Calculated properties

compound, symmetry, system, method, remark, result
an O vacancy in amorphous InGaZnO4, -, 168-atom sample no. 7, HSE06 hybrid DFT, a learned potential made the glass; not checked against measurements; corrected for the glass's own relaxation, "long-range diffusion barrier relative to the most stable site, q = +2 1.52 eV"
amorphous SiO2 with 4.1 OH per nm², -, "band of the rock of CH3 bonded to Si (mixed with the antisymmetric Si-C stretch of CH3 bonded to Si; the 2nd highest in wavenumber of 3 such; 2 modes per cell) at the reacting site after the step O-H* + SiMe3(OEt) → O-SiMe3* + EtOH, 1.5 nm² cell", GGA-PBEsol, "not checked against measurements; one small patch, and a learned potential made the glass; the product may have lower forms; rough, from few k-points", total in-plane IR intensity per cell (both components added) 72 km/mol
isolated neutral V–Mn diatomic system, -, "lowest electronic state found, spin-unrestricted", scalar-relativistic r2SCAN, -, expectation value of S² at a separation of 0.2 Å 6.01; expectation value of S² at a separation of 0.25 Å 0.00; expectation value of S² at a separation of 0.3 Å 0.00; expectation value of S² at a separation of 0.35 Å 0.00; expectation value of S² at a separation of 0.4 Å 2.02; expectation value of S² at a separation of 0.45 Å 2.03
lone copper adatom at a B step on Cu(111) whose edge has manganese in every second site, -, -, transition-state theory on r2SCAN+rVV10 with PBEsol's prefactor, "this method missed its lab check on barriers; the added element's arrangement is assumed; the prefactor is assumed, and may be tenfold off", push-out rate per path for descending the step at 25 °C 1.7e+10 s⁻¹; push-out rate per path for descending the step at 100 °C 4.3e+10 s⁻¹
COOH* fragmentation step giving CO* + OH* on an IrAl(110) slab with an Al/Ir mixed termination, -, -, rev-vdW-DF2, not checked against measurements, "reaction energy E_rxn, non-interacting separate adsorbates -0.84 eV"
diamond cubic Si, Fd-3m, "S on Si's site, charge +1, spin 1/2, about C3v symmetry, nucleus: Si with 3 Si at 2.35 Å and 1 S at 2.42 Å, 3.97 Å from the atom with the most spin", PBEsol on HSE06 geometries, -, net spin within the atom's Voronoi cell 0.085 electrons
HCN adsorbed on the Al/Co-terminated CoAl(110) surface, -, -, rev-vdW-DF2, this method missed its lab check on binding energies, harmonic free energy of adsorption at 10 Pa and 200 °C -1.03 eV; harmonic free energy of adsorption at 10 Pa and 300 °C -0.77 eV; harmonic free energy of adsorption at 10 Pa and 400 °C -0.51 eV
gaseous MoF4⁻, -, "quartet, anion of: molybdenum tetrafluoride", PBE0-D3(BJ)//ωB97X-D3(BJ), "the doublet is spin-contaminated, so the true gap may differ much", change in electronic energy from quartet to doublet 0.52 eV
a-InGaZnO (In:Ga:Zn = 3:1:1), -, "In atom (bonded to 5 O; to 6 O without the defect; 1.69 Å from the defect) at an O vacancy (charge 0; the missing O was bonded to 2 In and 1 Zn; nearest metals In at 1.7 Å, Zn at 1.8 Å, In at 1.9 Å, In at 3.3 Å and Zn at 3.3 Å)", r2SCAN meta-GGA, not checked against measurements; a learned potential made the glass; it may ionize in a larger cell; includes a lasting rearrangement of the glass; with the core hole its sign may differ, In 1s BE shift (initial state only) vs. mean In BE of the defect-free film -0.10 eV; initial-state ΔBE(In 1s) vs. the same atom without the defect 0.43 eV
aqueous cleavage of the Si-H bond of SiH(SiH3)2-H (a cluster model of silicon) by HO2⁻ (keeping its O-O bond), -, "3 further explicit waters, etchant at 1 mol/L, associative path", LC-ωPBE-D3(BJ)/SMD//B3LYP-D4, this method missed its lab check; the change with temperature is unreliable, log10 of the pseudo-first-order Eyring rate constant per bond in s⁻¹ at 80 °C and 1 mol/L etchant -0.2
monoclinic ZrO2, -, "fluorine interstitial defect adjacent to germanium incorporated on the zirconium sublattice, charge -3, atom: O with 1 Ge at 1.94 Å, 2 Zr at 2.07 to 2.12 Å and 1 F at 2.47 Å, 1.9 Å from the defect", HSE06 ΔSCF on r2SCAN geometries, such values missed their lab check, ΔEB(O 1s) relative to the same site in the perfect lattice -0.72 eV; ΔEB(O 1s) relative to the perfect-crystal O site average -0.97 eV
rutile-phase TiO2 containing 2 Al in place of Ti and 1 vacant O site per 8 formula units, -, "lowest arrangement found, (110) film at +1% biaxial strain, space group Cm, the ideal rutile cell's axes a ≤ b, single domain at 0 K and fixed strain", DFT-LDA, "the same calculation in r2SCAN+rVV10 missed its lab check; the cell is polar, so this may be a frozen ferroelectric's response; undoped rutile TiO2 comes out much too soft", average static dielectric constant 64.1; zero-frequency dielectric constant for E ⊥ film plane 41.2; static dielectric tensor component εaa 38.1; static permittivity εb 38.1; static εr along c 116
clean (111) facet of Cu2O, -, "ordered monolayer of the phosphonic acid C7H9O3P (R-PO(OH)2 → RPO3H* + H*, R = benzyl, H* on a surface anion), 3.23 molecules per nm², 1 per cell", r2SCAN+rVV10 on rev-vdW-DF2 geometries, not checked against measurements; a non-stoichiometric surface may be more stable; includes a rearrangement of the surface, monolayer formation energy per molecule from the uncoated substrate and the vapor (negative values favorable) -2.78 eV
Ag2BiO3, Pnna, "r2SCAN structure, axes a < b < c", PBEsol + Boltzmann transport with a constant mean free path, "not checked against measurements; its Fermi surface is small, so slight doping could change this greatly", "relative resistivity change in a transverse magnetic field (orbital effect, averaged over three axes, B times mean free path of 100 T nm) 5.3 %; relative resistivity change in a transverse magnetic field (orbital effect, averaged over three axes, B times mean free path of 1000 T nm) 140 %; longitudinal orbital MR ratio [ρ(B) − ρ(0)]/ρ(0) at Bℓ = 100 T nm, three-axis mean 3.2 %; longitudinal orbital MR ratio [ρ(B) − ρ(0)]/ρ(0) at Bℓ = 1000 T nm, three-axis mean 39 %"
an isolated pair of neutral Nb and Rh atoms, -, "lowest electronic state found, relative to the separate atoms", scalar-relativistic r2SCAN, not checked against measurements, E_int at R = 0.3 Å 10901.3 eV; E_int at R = 0.35 Å 7455.4 eV; E_int at R = 0.4 Å 5230.3 eV; E_int at R = 0.45 Å 3675.5 eV; E_int at R = 0.5 Å 2665.8 eV; E_int at R = 0.6 Å 1512.4 eV
"aqueous conversion of [Cu(CO3)(H2O)2]⁻ (T-shaped, singlet, ligand bound by 1 O) to [Cu(HCO3)(OH)]⁻ (linear, singlet, ligand bound by 1 O, protonated at O)", -, "balanced by liquid water; ligand, in any protonation state: carbonate", ωB97M-V/SMD//B3LYP-D4 with no outer waters, not checked against measurements, standard Gibbs free energy change at 25 °C -17.6 kJ/mol
In substituting for Hf at the 180° domain wall on (010) in ferroelectric orthorhombic (Pca2_1) Hf0.5Zr0.5O2, -, "with the tetragonal pattern reversed and the polar layers in register, which is locally Pbca, cations ordered in planes that alternate along c, charge -1, defect at (0, 0, 0) of the non-polar parent's cell, one defect per 53 Å² of wall, wall moving with oxygen crossing the cation plane", LDA on r2SCAN+rVV10 geometries, not checked against measurements, "domain-wall propagation barrier in the absence of the defect, at equal wall area 0.766 eV"
hydrogen transfer from adsorbed CCHC to the Si-terminated TiSi(210) surface (b < c < a setting) to form adsorbed CCC, -, -, rev-vdW-DF2, not checked against measurements, "reaction energy E_rxn, non-interacting separate adsorbates 0.56 eV"
gas-phase dissociation Si(nBu)F2⁺ → SiF2 + nBu⁺ (rearranged), -, -, ωB97M-V//ωB97X-D3(BJ), not checked against measurements, dissociation energy D_0 1.60 eV
hexagonal YPdAl, #189, r2SCAN structure, r2SCAN meta-GGA, -, vF (Fermi-surface average) 4.86 ×10⁵ m/s
LuRhSn, #189, r2SCAN structure, r2SCAN meta-GGA, -, "specific Sharvin conductance, (0001) plane 0.483 ×10¹⁵ S/m²; specific Sharvin conductance, (10-10) plane 0.350 ×10¹⁵ S/m²; specific Sharvin conductance, (11-20) plane 0.353 ×10¹⁵ S/m²; specific Sharvin conductance, (10-11) plane 0.475 ×10¹⁵ S/m²"
uncovered (0001) face of ruthenium, -, "surface Ru atom (bonded to 9 Ru, and to N of the adsorbate; 0.1 Å above the adsorbate-free surface's top heavy atom) beside intact adsorbed NMe3, coverage 0.99 per nm²", RPBE ΔSCF on r2SCAN+rVV10 geometries, "its lab check passed, but had no case like this", BE(Ru 3d5/2) relative to the Fermi edge with single-line experimental calibration 279.79 eV; XPS chemical shift of Ru 3d5/2 from the substrate component -0.20 eV
amorphous gallium zinc oxide with an atomic Ga:Zn ratio of 2:1, -, "O atom (bonded to 2 Ga and 1 Zn at 1.84 to 1.97 Å), defect-free, quenched sample 2", r2SCAN meta-GGA, such values missed their lab check; a learned potential made the glass, electric quadrupole coupling constant C_Q of the O-17 nucleus 5.28 MHz; electric field gradient asymmetry parameter 0.88
zinc-blende GaP, F-43m, "vacancy of P, charge 0, spin 1/2, about Cs symmetry, nucleus: P with 4 Ga at 2.35 to 2.37 Å, 2.36 Å from the atom with the most spin, mean of 2 alike", DD-PBE0 on HSE06 geometries, this charge is never the stable one, net spin within the atom's Voronoi cell 0.036 electrons
WO3, #14, lanthanum incorporated on the tungsten sublattice, HSE06 hybrid DFT, this charge state isn't settled, "nearest-neighbour distance dNN of La (neighbour: O), charge -3 2.21 angstrom; off-centre displacement of the La atom at charge -3 0.16 angstrom"
m-HfO2, -, "chromium incorporated on the hafnium sublattice, in its lowest form at each charge", DD-r2SCAN, not checked against measurements, "transition level ε(0/-1) measured from the VBM 1.66 eV; pressure coefficient of the (0/-1) charge transition level with respect to the valence band edge 17 meV/GPa; shift per unit pressure of the (0/-1) trap depth measured from the conduction band edge, EC − ET -9 meV/GPa"
"atomic Cl adsorbed on TiN(111), with a full layer of F in the places of the next N", -, coverage 1.08 per nm², r2SCAN+rVV10, not checked against measurements; an idealized termination; a bond of the surface opens, binding energy to the surface (negative if bound) -2.86 eV; adsorption energy referenced to half a gas-phase Cl2 molecule -1.55 eV
an O vacancy near the interface of SiO2 on GaN(1-100), -, "4.3 Å into the amorphous SiO2 from interface 2, at a site bonded to 2 Si, Fermi level at the VBM of GaN, against O2 molecules", HSE06 hybrid DFT, one site in one model; not checked against measurements, formation energy (q = +1) 3.38 eV; formation energy (q = 0) 5.21 eV
dissociation of adsorbed SiH2Cl into adsorbed SiHCl and an adsorbed H atom on Ni-terminated δ-Ni2Si(100) (axes b < a < c), -, -, rev-vdW-DF2, this method missed its lab check, activation energy (Ea) relative to the adsorbed reactant state 0.30 eV
"Ir(111), with a quarter layer of O in fcc hollows (2×2), after adsorbing 3.9 Cl per nm²", -, 1.02 nm² cell, r2SCAN+rVV10, -, "Q_Bader (mean, before modification) of surface Ir that ends up bonded to 1 added Cl -0.06 e; Q_Bader (mean, after modification) of surface Ir bonded to 1 added Cl 0.16 e; mean Ir–Ir back-bond length before modification, for back bonds that stay intact, surface Ir bonded to 1 of the added Cl 2.702 angstrom; mean bond distance from surface Ir carrying 1 added Cl to its back-bonded Ir neighbors, intact bonds, after modification 2.717 angstrom"
atomic Cu adsorbed on Al-terminated θ-CuAl2(001) precovered with 15.7 Al per nm², -, 1.46 nm² cell, rev-vdW-DF2, the surface itself rearranges; an adsorbed state may be short-lived, net Bader charge of the adsorbate -1.47 e; work function shift upon adsorption 0.02 eV; highest adsorbate normal-mode frequency (harmonic approximation) 162 cm⁻¹
polar orthorhombic (Pca21) Hf0.5Zr0.5O2 with Gd on 6.25% of the cation sites and compensating vacancies on 1.56% of the O sites, -, "(001) film at +3% biaxial strain, one quasi-random Hf15Zr15Gd2O63 cell, single domain, axis 1 the long one and 3 along the polarization as counted from fluorite", GGA-PBEsol, not checked against measurements, "d33,f along the film normal -8.34 pm/V"